Relaxed structures from a DFT study of Mg at the Σ5 (210)[001] symmetric tilt grain boundary in fcc Al

They can include metastable forms and reference structures, such as a clean host or a free molecule. Learned potentials proposed many of the starting structures, and made any amorphous part.

A slab (Al160Mg), relaxed in r2SCAN with the first 25 atoms held:
161
Lattice="9.9866 4.4662 0 0 8.9323 0 0 0 40.95" pbc="T T F"
Al 3.992 1.818 18.054
Al 1.994 6.284 18.054
Al 5.989 6.284 18.054
Al 9.984 6.283 18.054
Al 7.986 10.75 18.054
Al 1.994 3.62 18.771
Al 5.989 3.62 18.771
Al 3.992 8.086 18.771
Al 7.986 8.086 18.771
Al 9.984 12.552 18.771
Al 1.994 0.985 20.053
Al 3.992 5.451 20.053
Al 7.986 5.451 20.053
Al 5.989 9.917 20.053
Al 9.984 9.917 20.053
Al 1.994 3.634 21.32
Al 5.989 3.634 21.32
Al 3.992 8.1 21.32
Al 7.986 8.1 21.32
Al 9.984 12.566 21.32
Al 3.992 1.835 22.014
Al 1.994 6.3 22.014
Al 5.989 6.3 22.014
Al 9.984 6.3 22.014
Al 7.986 10.767 22.014
Al -0.001 0.951 6.477
Al 1.997 5.417 6.481
Al 5.992 5.418 6.481
Al 3.994 9.884 6.48
Al 7.99 9.884 6.48
Al 2 2.744 7.155
Al 5.995 2.744 7.157
Al 0.004 7.211 7.156
Al 3.998 7.211 7.159
Al 7.993 7.21 7.156
Al -0.001 4.498 8.162
Al 3.994 4.499 8.164
Al 7.989 4.499 8.163
Al 1.996 8.965 8.163
Al 5.991 8.965 8.163
Al -0.001 1.831 9.056
Al 3.994 1.831 9.059
Al 1.996 6.297 9.059
Al 5.992 6.297 9.059
Al 7.989 10.764 9.059
Al 1.996 3.57 9.945
Al 5.991 3.57 9.946
Al 3.993 8.037 9.946
Al 7.988 8.036 9.945
Al 9.985 12.503 9.944
Al 0.001 5.353 10.844
Al 3.996 5.352 10.845
Al 7.991 5.352 10.844
Al 1.997 9.819 10.844
Al 5.993 9.818 10.844
Al 0.001 2.673 11.734
Al 3.996 2.673 11.735
Al 1.999 7.14 11.734
Al 5.993 7.14 11.735
Al 7.99 11.606 11.734
Al 1.996 4.465 12.632
Al 5.991 4.465 12.634
Al 9.985 4.465 12.632
Al 3.994 8.931 12.633
Al 7.988 8.931 12.633
Al 1.993 1.796 13.537
Al 3.99 6.263 13.538
Al 7.985 6.263 13.538
Al 5.988 10.728 13.538
Al 9.982 10.728 13.537
Al 3.991 3.596 14.438
Al 7.986 3.596 14.438
Al 1.994 8.063 14.437
Al 5.989 8.063 14.438
Al 9.984 8.062 14.437
Al 1.994 5.39 15.327
Al 5.989 5.391 15.328
Al 9.984 5.391 15.328
Al 3.992 9.856 15.328
Al 7.986 9.856 15.328
Al 1.995 2.699 16.186
Al 5.99 2.697 16.187
Al 3.992 7.165 16.187
Al 7.988 7.164 16.186
Al 9.984 11.631 16.187
Al 3.991 4.516 17.13
Al 7.986 4.516 17.13
Al 1.995 8.982 17.13
Al 5.989 8.982 17.13
Al 9.983 8.982 17.129
Al 3.992 4.533 22.957
Al 7.988 4.535 22.958
Al 1.995 9.002 22.959
Al 5.988 9.001 22.958
Al 9.984 8.999 22.958
Al 1.996 2.713 23.896
Al 5.989 2.712 23.893
Al 0 7.18 23.896
Al 3.993 7.181 23.896
Al 7.989 7.18 23.893
Al 1.992 5.411 24.755
Al 5.986 5.41 24.753
Al 9.982 5.41 24.757
Al 3.988 9.875 24.757
Al 7.986 9.875 24.754
Al 3.99 3.621 25.65
Al 7.984 3.62 25.65
Al 1.994 8.086 25.654
Al 5.991 8.086 25.651
Al 9.983 8.087 25.652
Al 3.997 6.285 26.547
Al 7.99 6.285 26.543
Al 5.994 10.751 26.543
Al 9.985 10.752 26.547
Al 1.998 1.819 26.551
Al 1.994 4.497 27.438
Al 5.988 4.491 27.436
Al 9.984 4.491 27.436
Al 3.993 8.956 27.435
Al 7.989 8.955 27.439
Al 3.993 2.699 28.339
Al 1.996 7.167 28.347
Al 5.992 7.163 28.34
Al 9.984 7.166 28.341
Al 7.987 11.627 28.341
Al 1.996 0.899 29.23
Al 3.994 5.367 29.243
Al 7.986 5.365 29.227
Al 5.992 9.83 29.227
Al 9.984 9.833 29.243
Al 1.995 3.59 30.127
Al 5.983 3.574 30.131
Al -0.001 8.043 30.135
Al 3.993 8.043 30.138
Al 7.996 8.04 30.134
Al 1.993 6.258 31.04
Al 5.987 6.258 31.022
Al 9.98 6.254 31.012
Al 3.996 10.718 31.008
Al 7.987 10.723 31.023
Al 3.992 4.516 31.935
Al 7.964 4.504 31.901
Al 1.992 8.984 31.924
Al 6.011 8.97 31.901
Al 9.98 8.984 31.936
Al 1.994 2.73 32.759
Al 5.978 2.716 32.811
Al 3.995 7.186 32.818
Al 7.997 7.181 32.814
Al 9.976 11.653 32.82
Al 4.05 9.877 33.744
Al 1.992 5.449 33.806
Al 5.994 5.434 33.814
Al 9.919 5.411 33.752
Al 7.976 9.899 33.813
Al 4.008 3.635 34.539
Al 7.963 3.625 34.496
Al 1.995 8.119 34.519
Al 6.009 8.093 34.498
Al 9.973 8.1 34.541
Mg 1.996 1.877 35.587

A slab (Al159Mg), relaxed in r2SCAN with the first 25 atoms held:
160
Lattice="9.9866 4.4662 0 0 8.9323 0 0 0 40.95" pbc="T T F"
Al 3.992 1.818 18.054
Al 1.994 6.284 18.054
Al 5.989 6.284 18.054
Al 9.984 6.283 18.054
Al 7.986 10.75 18.054
Al 1.994 3.62 18.771
Al 5.989 3.62 18.771
Al 3.992 8.086 18.771
Al 7.986 8.086 18.771
Al 9.984 12.552 18.771
Al 1.994 0.985 20.053
Al 3.992 5.451 20.053
Al 7.986 5.451 20.053
Al 5.989 9.917 20.053
Al 9.984 9.917 20.053
Al 1.994 3.634 21.32
Al 5.989 3.634 21.32
Al 3.992 8.1 21.32
Al 7.986 8.1 21.32
Al 9.984 12.566 21.32
Al 3.992 1.835 22.014
Al 1.994 6.3 22.014
Al 5.989 6.3 22.014
Al 9.984 6.3 22.014
Al 7.986 10.767 22.014
Al 0.004 0.952 6.479
Al 2.001 5.419 6.479
Al 5.995 5.42 6.478
Al 3.997 9.885 6.477
Al 7.991 9.885 6.479
Al 2.004 2.746 7.156
Al 5.997 2.746 7.156
Al 0.006 7.212 7.156
Al 4 7.212 7.156
Al 7.995 7.212 7.156
Al 0.002 4.5 8.162
Al 3.997 4.5 8.163
Al 7.991 4.5 8.162
Al 1.999 8.966 8.163
Al 5.993 8.966 8.163
Al 0.002 1.832 9.058
Al 3.996 1.832 9.057
Al 1.999 6.298 9.058
Al 5.994 6.298 9.058
Al 7.991 10.764 9.058
Al 1.998 3.571 9.945
Al 5.993 3.571 9.945
Al 0.001 8.037 9.945
Al 3.995 8.037 9.945
Al 7.99 8.037 9.945
Al 0.003 5.353 10.844
Al 3.997 5.353 10.844
Al 7.992 5.352 10.843
Al 2 9.818 10.843
Al 5.994 9.819 10.843
Al 0.002 2.674 11.734
Al 3.998 2.674 11.734
Al 2 7.141 11.735
Al 5.994 7.14 11.734
Al 7.992 11.607 11.734
Al 1.998 4.465 12.633
Al 5.992 4.465 12.633
Al 0 8.931 12.632
Al 3.994 8.931 12.632
Al 7.989 8.931 12.633
Al 1.994 1.795 13.537
Al 3.992 6.263 13.537
Al 7.986 6.262 13.537
Al 5.989 10.729 13.537
Al 9.983 10.729 13.538
Al 3.993 3.597 14.437
Al 7.987 3.597 14.437
Al 1.996 8.063 14.437
Al 5.99 8.063 14.437
Al 9.985 8.062 14.437
Al 1.995 5.391 15.328
Al 5.989 5.391 15.328
Al 9.984 5.39 15.328
Al 3.992 9.857 15.327
Al 7.987 9.857 15.328
Al 1.996 2.698 16.187
Al 5.991 2.698 16.187
Al 3.993 7.164 16.186
Al 7.988 7.164 16.187
Al 9.985 11.63 16.187
Al 3.991 4.516 17.129
Al 7.986 4.515 17.129
Al 1.995 8.981 17.129
Al 5.988 8.982 17.129
Al 9.983 8.982 17.13
Al 3.992 4.534 22.956
Al 7.986 4.533 22.956
Al 1.994 9 22.954
Al 5.989 8.999 22.955
Al 9.982 8.998 22.956
Al 1.994 2.711 23.894
Al 5.987 2.713 23.894
Al 3.992 7.18 23.893
Al 7.984 7.177 23.895
Al 9.983 11.644 23.895
Al 1.99 5.409 24.752
Al 5.981 5.407 24.753
Al 9.978 5.407 24.754
Al 3.987 9.874 24.756
Al 7.98 9.874 24.753
Al 7.983 3.616 25.647
Al 1.991 8.084 25.646
Al 9.98 8.083 25.65
Al 3.988 3.616 25.653
Al 5.986 8.084 25.652
Al 1.992 1.815 26.543
Al 3.989 6.281 26.545
Al 7.986 6.28 26.544
Al 5.99 10.746 26.543
Al 9.982 10.746 26.547
Al 1.986 4.488 27.44
Al 5.984 4.487 27.435
Al 9.978 4.49 27.439
Al 3.987 8.953 27.436
Al 7.986 8.955 27.441
Al 3.984 2.692 28.342
Al 1.989 7.16 28.34
Al 5.988 7.158 28.341
Al 9.98 7.162 28.346
Al 7.984 11.625 28.339
Al 1.987 0.901 29.232
Al 3.989 5.366 29.227
Al 7.983 5.369 29.232
Al 5.98 9.832 29.226
Al 9.979 9.825 29.254
Al 1.993 3.58 30.126
Al 5.982 3.574 30.122
Al 3.987 8.04 30.121
Al 7.978 8.046 30.125
Al 9.979 12.511 30.132
Al 3.98 1.789 31.026
Al 1.982 6.263 31.02
Al 5.982 6.256 31.026
Al 9.975 6.268 31.032
Al 7.981 10.73 31.019
Al 3.981 4.517 31.909
Al 7.971 4.511 31.902
Al 1.99 8.977 31.904
Al 5.979 8.982 31.91
Al 9.972 8.984 31.965
Al 1.979 2.711 32.804
Al 5.963 2.726 32.794
Al 3.996 7.193 32.794
Al 7.981 7.18 32.803
Al 9.973 11.647 32.826
Al 5.967 5.426 33.81
Al 9.974 5.376 33.773
Al 2.028 5.459 33.77
Al 3.991 9.893 33.815
Al 7.928 9.924 33.764
Al 3.956 3.622 34.499
Al 7.947 3.636 34.493
Al 2.016 8.1 34.493
Al 6.007 8.091 34.498
Mg 9.974 8.091 34.758

A slab (Al159Mg), relaxed in r2SCAN with the first 25 atoms held:
160
Lattice="9.9866 4.4662 0 0 8.9323 0 0 0 40.95" pbc="T T F"
Al 3.992 1.818 18.054
Al 1.994 6.284 18.054
Al 5.989 6.284 18.054
Al 9.984 6.283 18.054
Al 7.986 10.75 18.054
Al 1.994 3.62 18.771
Al 5.989 3.62 18.771
Al 3.992 8.086 18.771
Al 7.986 8.086 18.771
Al 9.984 12.552 18.771
Al 1.994 0.985 20.053
Al 3.992 5.451 20.053
Al 7.986 5.451 20.053
Al 5.989 9.917 20.053
Al 9.984 9.917 20.053
Al 1.994 3.634 21.32
Al 5.989 3.634 21.32
Al 3.992 8.1 21.32
Al 7.986 8.1 21.32
Al 9.984 12.566 21.32
Al 3.992 1.835 22.014
Al 1.994 6.3 22.014
Al 5.989 6.3 22.014
Al 9.984 6.3 22.014
Al 7.986 10.767 22.014
Mg 0 3.65 5.395
Al 2.013 5.409 6.438
Al 7.974 9.874 6.436
Al 0.003 0.957 6.459
Al 5.971 5.4 6.478
Al 4.016 9.865 6.478
Al 2.063 2.715 7.227
Al 5.988 2.739 7.159
Al 0.005 7.219 7.171
Al 4.007 7.204 7.16
Al 7.929 7.182 7.229
Al 0 4.503 8.219
Al 3.986 4.487 8.162
Al 7.982 4.491 8.154
Al 2.005 8.956 8.157
Al 6.002 8.952 8.163
Al 2.001 6.289 9.041
Al 7.986 10.756 9.039
Al -0.001 1.824 9.052
Al 4.017 1.81 9.074
Al 5.971 6.276 9.075
Al 9.986 12.497 9.936
Al 2.003 3.558 9.967
Al 5.994 3.564 9.951
Al 3.994 8.03 9.953
Al 7.986 8.026 9.966
Al 3.988 5.346 10.844
Al 7.99 5.35 10.839
Al 1.999 9.816 10.838
Al 6.002 9.812 10.842
Al 0.001 5.363 10.85
Al 0.002 2.672 11.741
Al 3.999 2.671 11.744
Al 2.002 7.141 11.729
Al 5.991 7.137 11.745
Al 7.99 11.608 11.727
Al -0.001 0.006 12.63
Al 1.998 4.469 12.638
Al 5.99 4.465 12.636
Al 3.995 8.934 12.637
Al 7.988 8.936 12.637
Al 1.996 1.796 13.543
Al 3.991 6.263 13.54
Al 7.987 6.263 13.54
Al 5.992 10.729 13.54
Al 9.984 10.735 13.539
Al 3.994 3.599 14.442
Al 7.984 3.599 14.436
Al 1.999 8.065 14.437
Al 5.989 8.066 14.442
Al 9.984 8.065 14.432
Al 1.996 5.392 15.329
Al 5.988 5.391 15.329
Al 9.984 5.391 15.325
Al 3.995 9.857 15.329
Al 7.986 9.86 15.328
Al 1.995 2.698 16.186
Al 5.992 2.699 16.188
Al 3.992 7.165 16.186
Al 7.99 7.166 16.183
Al 9.985 11.634 16.186
Al 3.991 4.517 17.132
Al 7.986 4.516 17.13
Al 1.996 8.982 17.129
Al 5.991 8.984 17.13
Al 9.984 8.982 17.128
Al 3.992 4.534 22.957
Al 7.986 4.532 22.957
Al 1.995 9.001 22.953
Al 5.99 8.999 22.956
Al 9.982 8.999 22.956
Al 1.997 2.712 23.897
Al 5.987 2.714 23.896
Al 3.995 7.18 23.894
Al 7.985 7.178 23.894
Al 9.984 11.644 23.899
Al 1.992 5.41 24.754
Al 5.984 5.406 24.751
Al 9.981 5.407 24.752
Al 3.987 9.873 24.756
Al 7.983 9.874 24.756
Al 7.987 3.615 25.645
Al 1.991 8.085 25.644
Al 9.983 8.083 25.649
Al 3.986 3.616 25.655
Al 5.99 8.084 25.654
Al 1.992 1.817 26.547
Al 3.994 6.282 26.542
Al 7.988 6.281 26.544
Al 5.988 10.748 26.539
Al 9.985 10.741 26.551
Al 1.989 4.485 27.447
Al 5.987 4.487 27.433
Al 9.981 4.49 27.438
Al 3.987 8.954 27.435
Al 7.988 8.954 27.45
Al 3.986 2.689 28.349
Al 1.988 7.158 28.334
Al 5.993 7.159 28.348
Al 7.991 11.622 28.332
Al 9.984 7.163 28.353
Al 1.991 0.903 29.23
Al 3.995 5.366 29.226
Al 7.986 5.37 29.231
Al 5.979 9.834 29.222
Al 9.983 9.815 29.272
Al 1.99 3.581 30.148
Al 5.987 3.569 30.117
Al 3.988 8.035 30.116
Al 7.989 8.042 30.147
Al 9.982 12.511 30.121
Al 3.965 1.797 31.037
Al 1.98 6.265 31.009
Al 6.008 6.265 31.038
Al 9.979 6.272 31.032
Al 7.99 10.733 31.01
Al 4 4.523 31.883
Al 7.976 4.509 31.892
Al 1.994 8.973 31.896
Al 5.968 8.986 31.884
Al 9.975 8.97 32.044
Al 5.959 2.727 32.783
Al 4.01 7.194 32.778
Al 9.979 11.631 32.819
Al 1.936 2.73 32.868
Al 8.034 7.197 32.871
Al 9.978 5.35 33.739
Al 2.053 5.45 33.715
Al 7.913 9.916 33.711
Al 5.998 5.44 33.807
Al 3.971 9.908 33.807
Al 3.979 3.648 34.478
Al 7.959 3.623 34.482
Al 2.017 8.084 34.48
Al 5.99 8.118 34.478

A slab (Al159Mg), relaxed in r2SCAN with the first 25 atoms held:
160
Lattice="9.9866 4.4662 0 0 8.9323 0 0 0 40.95" pbc="T T F"
Al 3.992 1.818 18.054
Al 1.994 6.284 18.054
Al 5.989 6.284 18.054
Al 9.984 6.283 18.054
Al 7.986 10.75 18.054
Al 1.994 3.62 18.771
Al 5.989 3.62 18.771
Al 3.992 8.086 18.771
Al 7.986 8.086 18.771
Al 9.984 12.552 18.771
Al 1.994 0.985 20.053
Al 3.992 5.451 20.053
Al 7.986 5.451 20.053
Al 5.989 9.917 20.053
Al 9.984 9.917 20.053
Al 1.994 3.634 21.32
Al 5.989 3.634 21.32
Al 3.992 8.1 21.32
Al 7.986 8.1 21.32
Al 9.984 12.566 21.32
Al 3.992 1.835 22.014
Al 1.994 6.3 22.014
Al 5.989 6.3 22.014
Al 9.984 6.3 22.014
Al 7.986 10.767 22.014
Al 0 0.954 6.48
Al 1.998 5.42 6.479
Al 5.992 5.419 6.479
Al 3.995 9.885 6.48
Al 7.99 9.886 6.479
Al 2.001 2.747 7.158
Al 5.995 2.746 7.157
Al 0.004 7.213 7.157
Al 3.998 7.213 7.158
Al 7.993 7.213 7.157
Al 0 4.501 8.164
Al 3.994 4.5 8.163
Al 7.989 4.501 8.163
Al 1.997 8.967 8.164
Al 5.992 8.967 8.163
Al 0 1.833 9.059
Al 3.995 1.833 9.059
Al 1.997 6.299 9.059
Al 5.992 6.299 9.058
Al 7.989 10.765 9.058
Al 1.996 3.572 9.945
Al 5.991 3.571 9.945
Al 3.994 8.038 9.945
Al 7.988 8.038 9.945
Al 9.985 12.504 9.945
Al 0 5.353 10.844
Al 3.995 5.353 10.844
Al 7.99 5.354 10.844
Al 1.998 9.82 10.844
Al 5.993 9.82 10.844
Al 0.001 2.675 11.735
Al 3.996 2.675 11.734
Al 1.998 7.141 11.734
Al 5.994 7.141 11.734
Al 7.991 11.607 11.735
Al 1.996 4.466 12.633
Al 5.991 4.466 12.633
Al 9.985 4.466 12.633
Al 3.993 8.932 12.632
Al 7.988 8.932 12.633
Al 1.993 1.797 13.538
Al 3.99 6.263 13.538
Al 7.985 6.263 13.538
Al 5.988 10.73 13.537
Al 9.983 10.729 13.537
Al 3.992 3.597 14.437
Al 7.986 3.597 14.437
Al 1.994 8.063 14.437
Al 5.989 8.064 14.437
Al 9.984 8.063 14.437
Al 1.994 5.391 15.328
Al 5.989 5.391 15.328
Al 9.984 5.391 15.328
Al 3.992 9.858 15.328
Al 7.987 9.858 15.328
Al 1.996 2.699 16.187
Al 5.99 2.699 16.186
Al 3.993 7.165 16.187
Al 7.987 7.165 16.187
Al 9.985 11.631 16.186
Al 3.991 4.516 17.129
Al 7.986 4.516 17.129
Al 1.994 8.982 17.129
Al 5.989 8.982 17.128
Al 9.983 8.982 17.129
Al 3.991 4.533 22.956
Al 7.985 4.533 22.958
Al 1.994 9 22.956
Al 5.987 8.998 22.956
Al 9.982 8.997 22.957
Al 1.994 2.711 23.893
Al 5.987 2.712 23.895
Al 3.99 7.178 23.895
Al 7.985 7.178 23.896
Al 9.982 11.644 23.893
Al 1.988 5.407 24.751
Al 5.984 5.409 24.755
Al 9.978 5.406 24.755
Al 3.985 9.874 24.753
Al 7.98 9.874 24.751
Al 3.987 3.618 25.649
Al 1.989 8.083 25.648
Al 5.985 8.084 25.646
Al 9.98 8.08 25.65
Al 7.984 3.616 25.651
Al 1.991 1.812 26.547
Al 3.99 6.279 26.543
Al 7.986 6.279 26.547
Al 5.988 10.746 26.545
Al 9.981 10.744 26.542
Al 1.988 4.486 27.438
Al 5.986 4.489 27.438
Al 9.978 4.484 27.442
Al 3.985 8.955 27.439
Al 7.983 8.952 27.44
Al 3.988 2.692 28.339
Al 1.986 7.16 28.341
Al 5.986 7.158 28.34
Al 7.987 11.625 28.34
Al 9.983 7.157 28.352
Al 1.984 0.899 29.241
Al 3.986 5.364 29.231
Al 7.987 5.365 29.239
Al 5.987 9.828 29.232
Al 9.979 9.836 29.229
Al 1.986 3.579 30.126
Al 5.99 3.576 30.122
Al 3.98 8.043 30.117
Al 7.986 8.046 30.126
Al 9.979 12.517 30.149
Al 3.973 1.79 31.014
Al 1.978 6.271 31.025
Al 5.992 6.253 31.017
Al 7.986 10.738 31.026
Al 9.976 6.263 31.059
Al 3.986 4.513 31.899
Al 7.98 4.523 31.945
Al 1.984 8.989 31.948
Al 5.977 8.982 31.901
Al 9.974 9.012 31.908
Al 1.972 2.745 32.81
Al 5.955 2.713 32.763
Al 4.009 7.178 32.765
Al 7.989 7.212 32.809
Al 9.978 11.672 32.867
Al 2.037 5.416 33.783
Al 6 5.44 33.805
Al 3.963 9.906 33.807
Al 7.925 9.881 33.786
Mg 9.974 5.429 34.14
Al 7.854 3.531 34.515
Al 4.017 3.628 34.49
Al 2.115 7.997 34.514
Al 5.949 8.094 34.49
Al 9.977 8.24 34.502
